At the r2SCAN+rVV10 level, a statistically disordered mixed crystal of Ga₀.₁₂₅B₀.₈₇₅N [P6₃/mmc, hexagonal] (remark: The cell didn't keep the structure that is given, since its atoms moved up to 1.2 Å from their sites, so its values are those of a distorted form) shows an average length of the boron–nitrogen bonds in this structure of 1.46 Å and an average length of the gallium–nitrogen bonds in this structure of 1.82 Å.
At the r²SCAN level, a statistically disordered mixed crystal of Tb₀.₅Al₀.₅B₂ [P6/mmm, hexagonal] (remark: The cell didn't keep the structure that is given, since its atoms moved up to 1.0 Å from their sites, so its values are those of a distorted form) shows an average length of the aluminum–boron bonds in this structure of 2.70 Å and an average length of the terbium–boron bonds in this structure of 2.67 Å.
According to r²SCAN, a statistically disordered mixed crystal of Po₀.₅₁₄Zr₀.₄₈₆O₂ [Fm3̄m, cubic] (remark: The cell didn't keep the structure that is given, since its atoms moved up to 0.9 Å from their sites, so its values are those of a distorted form) has an average length of the zirconium–oxygen bonds in this structure of 2.31 Å and an average length of the polonium–oxygen bonds in this structure of 2.43 Å.
According to r2SCAN+rVV10, a random alloy of Sn0.233La0.767Te [Fm-3m] (remark: The cell didn't keep the structure that is given, since its atoms moved up to 1.5 Å from their sites, so its values are those of a distorted form) has an average length of the tin–tellurium bonds in this structure of 3.42 Å and an average length of the lanthanum–tellurium bonds in this structure of 3.27 Å.
At the r²SCAN level, a statistically disordered mixed crystal of As₀.₅Ga₁.₅O₃ [C2/m, monoclinic] (remark: The cell didn't keep the structure that is given, since its atoms moved up to 1.1 Å from their sites, so its values are those of a distorted form) shows an average length of the gallium–oxygen bonds in this structure of 1.97 Å and an average length of the arsenic–oxygen bonds in this structure of 2.16 Å.
At the r2SCAN+rVV10 level, a statistically disordered mixed crystal of Sc₀.₅Pb₀.₅Se [Fm3̄m, cubic] (remark: The cell didn't keep the structure that is given, since its atoms moved up to 2.3 Å from their sites and it was strained by 11%, so its values are those of a distorted form) shows an average length of the lead–selenium bonds in this structure of 3.55 Å and an average length of the scandium–selenium bonds in this structure of 2.86 Å.
According to r²SCAN, a statistically disordered mixed crystal of P₀.₁Cu₁.₉O [Pn3̄m, cubic] (remark: The cell didn't keep the structure that is given, since its atoms moved up to 1.1 Å from their sites, so its values are those of a distorted form) has an average length of the copper–oxygen bonds in this structure of 1.85 Å and an average length of the phosphorus–oxygen bonds in this structure of 2.09 Å.
According to r2SCAN+rVV10, a statistically disordered mixed crystal of La₀.₂₆₇Sn₀.₇₃₃Te [Fm3̄m, cubic] (remark: The cell didn't keep the structure that is given, since its atoms moved up to 1.9 Å from their sites, so its values are those of a distorted form) has an average length of the tin–tellurium bonds in this structure of 3.34 Å and an average length of the lanthanum–tellurium bonds in this structure of 3.26 Å.
According to r²SCAN, a statistically disordered mixed crystal of SrSn₀.₁₂₅Hf₀.₈₇₅O₃ [I4/mcm, tetragonal] (remark: The cell didn't keep the structure that is given, since the atoms of one kind of site moved 0.33 Å together, so its values are those of a distorted form) has an average length of the hafnium–oxygen bonds in this structure of 2.08 Å and an average length of the tin–oxygen bonds in this structure of 2.06 Å.
At the r²SCAN level, a statistically disordered mixed crystal of SrSn₀.₂₅Hf₀.₇₅O₃ [I4/mcm, tetragonal] (remark: The cell didn't keep the structure that is given, since the atoms of one kind of site moved 0.32 Å together, so its values are those of a distorted form) shows an average length of the hafnium–oxygen bonds in this structure of 2.08 Å and an average length of the tin–oxygen bonds in this structure of 2.06 Å.
At the r²SCAN level, a statistically disordered mixed crystal of Y₀.₅Ga₁.₅O₃ [C2/m, monoclinic] (remark: The cell didn't keep the structure that is given, since its atoms lie 0.33 Å (rms) from their sites, so its values are those of a distorted form) shows an average length of the gallium–oxygen bonds in this structure of 1.97 Å and an average length of the yttrium–oxygen bonds in this structure of 2.23 Å.
At the r²SCAN level, a statistically disordered mixed crystal of Ni₀.₇₆₇Ta₀.₂₃₃B [Cmcm, orthorhombic] (remark: The cell didn't keep the structure that is given, since its atoms moved up to 1.1 Å from their sites, so its values are those of a distorted form) shows an average length of the tantalum–boron bonds in this structure of 2.33 Å and an average length of the nickel–boron bonds in this structure of 2.23 Å.
According to r2SCAN+U, a statistically disordered mixed crystal of Cu₀.₇₅Ni₀.₂₅WO₄ [P2/c, monoclinic] (remark: The cell didn't keep the structure that is given, since it was strained by 5%, so its values are those of a distorted form) has an average length of the nickel–oxygen bonds in this structure of 2.08 Å and an average length of the copper–oxygen bonds in this structure of 2.10 Å.
At the r²SCAN level, a statistically disordered mixed crystal of SrSn₀.₈₇₅Hf₀.₁₂₅O₃ [I4/mcm, tetragonal] (remark: The cell didn't keep the structure that is given, since the atoms of one kind of site moved 0.32 Å together, so its values are those of a distorted form) shows an average length of the hafnium–oxygen bonds in this structure of 2.07 Å and an average length of the tin–oxygen bonds in this structure of 2.06 Å.
According to r2SCAN+U, a statistically disordered mixed crystal of Ti₀.₇₅V₂.₂₅O₅ [P1̄, triclinic] (remark: The cell didn't keep the structure that is given, since the atoms of one kind of site moved 0.08 Å together, so its values are those of a distorted form) has an average length of the vanadium–oxygen bonds in this structure of 2.02 Å and an average length of the titanium–oxygen bonds in this structure of 1.99 Å.